DFT results

Calculations on Sn₇C in Pmm2, no. 25 (+0.75% uniaxial deformation along [001]) with DFT-r2SCAN yield a cell length a of 4.333 Å, a lattice constant b of 8.782 Å, a cell length c of 6.238 Å, a crystallographic density D_x of 5.897 g cm⁻³, an average nearest-neighbor distance of 2.531 Å and a minimum first-shell distance around C of 2.234 Å.